DFT results

r2SCAN predicts that Sn6Si3Ge (R3m) has a D_calc of 4.964 g/cm³, a ⟨d_NN⟩ of 2.591 Å, a lattice parameter a of 4.350 Å, a lattice constant c of 53.23 Å, a Ge–neighbour distance averaged over the 4 closest atoms of 2.593 Å and a Si–neighbour distance averaged over the 4 closest atoms of 2.617 Å.